First-principles data

[DFT (PBEsol)] N-substituted o-Hf0.5Zr0.5O2 (Pca2₁, polar) with N on 3.12% of anion sites and compensating vacancies on 1.56% of O sites, uniform switching through the tetragonal structure, (001) film, ε_biax = 0%, one quasirandom Hf16Zr16O61N2 cell (remark: not checked against measurements; the tetragonal structure is distorted): ferroelectric switching barrier = 51.8 meV per formula unit, energy difference between the reversed and initial states at fixed dopant positions = 10.9 meV per formula unit, Psp (half the switching charge along c) = 50.2 μC/cm²
[r2SCAN meta-GGA] polar o-Hf0.5Zr0.5O2 with 3.12% of the cations replaced by Ba and 1.56% of the O sites left vacant as compensation, ε = -3% (biaxial), (001) film, Zr16Hf15BaO63 SQS supercell, uniform P reversal, spacer and polar layers trading places (remark: not checked against measurements): ferroelectric switching barrier = 83.7 meV per formula unit, energy difference between the reversed and initial states at fixed dopant positions = 40.8 meV per formula unit, Psp (half the switching charge along c) = 56.9 μC/cm²
[DFT (PBEsol)] polar orthorhombic (Pca21) HfO2 with S on 1.56% of the anion sites, zero stress, Hf32O63S supercell, homogeneous switching with the polar and spacer layers exchanging roles (remark: not checked against measurements): ferroelectric switching barrier = 82.9 meV per formula unit, energy difference between the reversed and initial states at fixed dopant positions = 21.1 meV per formula unit, Psp (half the switching charge along c) = 53.9 μC/cm²
[r2SCAN meta-GGA] BeO (wurtzite, P6_3mc), stress-free, lowest unconstrained path found for polarization reversal in 48 formula units (remark: not checked against measurements): ferroelectric switching barrier = 58.9 meV per formula unit
[r2SCAN meta-GGA] polar o-Hf0.5Zr0.5O2 with 6.25% of the cations replaced by Ba and 3.12% of the O sites left vacant as compensation, (001) film, +2% biaxial strain, Hf15Zr15Ba2O62 SQS cell, homogeneous polarization switching via Pbcm with O crossing the cation planes (remark: not checked against measurements): ferroelectric switching barrier = 148.0 meV per formula unit, energy difference between the reversed and initial states at fixed dopant positions = 0.9 meV per formula unit, Psp (half the switching charge along c) = 67.4 μC/cm²
[DFT (PBEsol)] polar o-Hf0.5Zr0.5O2 with 6.25% of the cations replaced by Al and 1.56% of the O sites left vacant as compensation, (001) thin film, +1% epitaxial strain, one Hf15Zr15Al2O63 SQS supercell, lowest unconstrained path found for ferroelectric switching of 32 f.u. (remark: not checked against measurements; the path passes a structure below both polar states): ferroelectric switching barrier = 13.7 meV per formula unit
[r2SCAN+rVV10] Ca-doped wurtzite ZnO with Ca on 25% of cation sites, (0001) thin film, 0% epitaxial strain, one Zn36Ca12O48 SQS supercell, lowest unconstrained path found for ferroelectric switching of 48 f.u. (remark: not checked against measurements): ferroelectric switching barrier = 46.2 meV per formula unit
[HSE06 on r2SCAN+rVV10 geometries] wurtzite AlN co-doped with Ca (8.33% of cation sites) and Ti (8.33% of cation sites), (0001) thin film, +3% epitaxial strain, one Al40Ca4Ti4N48 SQS supercell, lowest unconstrained path found for ferroelectric switching of 48 f.u. (remark: not checked against measurements): ferroelectric switching barrier = 58.6 meV per formula unit
[r2SCAN+rVV10] polar orthorhombic ZrO2 (space group 29) with a cation-site Sn fraction of 6.25%, uniform switching through the tetragonal structure, (001) film, ε_biax = -2%, one quasirandom Zr30Sn2O64 cell (remark: not checked against measurements): ferroelectric switching barrier = 46.2 meV per formula unit, energy difference between the reversed and initial states at fixed dopant positions = 0.7 meV per formula unit, Psp (half the switching charge along c) = 59.4 μC/cm²
[r2SCAN+rVV10] Gd-doped wurtzite GaN with Gd on 33.3% of cation sites, (0001) thin film, +2% epitaxial strain, one Ga32Gd16N48 SQS supercell, lowest unconstrained path found for ferroelectric switching of 48 f.u. (remark: not checked against measurements): ferroelectric switching barrier = 49.7 meV per formula unit
[HSE06 on r2SCAN+rVV10 geometries] HfO2 in the polar orthorhombic Pca2_1 structure with Al replacing 6.25% and Gd replacing 6.25% of the cations, charge-balanced by vacancies on 3.12% of the O sites, zero pressure, single Hf28Al2Gd2O62 SQS realization, lowest switching path found with all atoms free to move independently, 32 f.u. (remark: not checked against measurements; the polar phase is strongly distorted; the saddle is unconfirmed): ferroelectric switching barrier = 27.1 meV per formula unit
[HSE06 on r2SCAN+rVV10 geometries] polar orthorhombic (Pca21) HfO2 with Ca on 3.12% of the cation sites, compensating vacancies on 1.56% of the O sites and uncompensated vacancies on 3.12% of the O sites, stress-free, one quasi-random Hf31CaO61 cell, lowest unconstrained path found for polarization reversal in 32 formula units (remark: not checked against measurements; may be too high; the saddle is unconfirmed; may be too low; its saddle is one of uniform reversal; a path that begins at a vacancy wasn't tried): ferroelectric switching barrier = 53.0 meV per formula unit